Simulation summary

Si(100)-(2×1), with one NH2 and one H on each dimer, and every NH2 on the same side of the row, recoil ejection of NH2 from the surface, kick along the outward normal to the group NH2 as a whole, which has 1 N-Si bond to the surface and whose N lies 0.61 Å below the highest atom, 1.18 nm² cell at 0 K / r2SCAN (remark: Bader's method divides the host's own bonds unreliably) / mean Bader charge on the bonded Si neighbors before the kick: 0.86 e